alpha-quartz silicon dioxide, phosphorus–fluorine complex (P_Si–F_i) by HSE06 (remark: P_Si–F_i(0) is lower with its parts further apart; F_i can rearrange into a lower defect) -> binding energy of the complex (P_Si⁺¹ + F_i⁻¹ -> (P_Si–F_i)⁰, positive means attraction) 1.12 eV
zinc-blende gallium antimonide, tellurium–hydrogen complex (Te_Sb–H_i) by HSE06 (remark: the host may rearrange around Te_Sb–H_i(0)) -> binding energy of the complex (Fermi level at the valence band maximum, positive means attraction) -0.24 eV, binding energy of the complex (Fermi level in the middle of the gap, positive means attraction) 0.51 eV, binding energy of the complex (neutral defects, positive means attraction) 1.27 eV
wurtzite aluminum nitride, hydrogen–nitrogen complex (H_i–N_i) by PBE0 (remark: H_i–N_i(-4) may not be converged) -> binding energy of the complex (H_i⁻¹ + N_i⁻³ -> (H_i–N_i)⁻⁴, positive means attraction) -0.79 eV
IGZO [P2/m, #10], aluminum–magnesium complex (Al_Zn–Mg_Zn), long-range-ordered alloy by HSE06 -> binding energy of the complex (Fermi level at the valence band maximum, positive means attraction) 0.01 eV, binding energy of the complex (Fermi level in the middle of the gap, positive means attraction) 0.01 eV, binding energy of the complex (Fermi level at the conduction band minimum, positive means attraction) 0.01 eV, binding energy of the complex (neutral defects, positive means attraction) 0.01 eV